First-principles data

Task: estimate the LDA result for titanium(IV) oxide(B) [C2/m, no. 12] ((001) biaxial strain, ε = -3%) (remark: doubtful).
Answer: hole mass (harmonic mean over directions) 4.269 m_e
Experimentally, unstrained TiO2 (anatase, I41/amd) has a hole mass of 0.8 m_e (298 K).